Calculated properties

InGaZnO4 (amorphous), O atom (bonded to 1 In, 1 Ga and 1 Zn; 3.07 Å from the defect) at an O vacancy holding one H (charge +1; as H on metal; the missing O was bonded to 2 In and 1 Zn; nearest metals In at 2.0 Å, In at 2.2 Å, Zn at 2.6 Å, Ga at 3.4 Å and Ga at 3.6 Å) / r²SCAN (remark: such values missed their lab check; a learned potential made the glass; includes a lasting rearrangement of the glass) / quadrupole coupling C_Q of ¹⁷O 5.03 MHz / field-gradient asymmetry η 0.38